Calculated properties

Q: What does rev-vdW-DF2 give for a sheet of Sn4SSe2Te (Pm) (2 layers) (remark: doubtful)?
A: The cleavage energy is 0.44 J/m².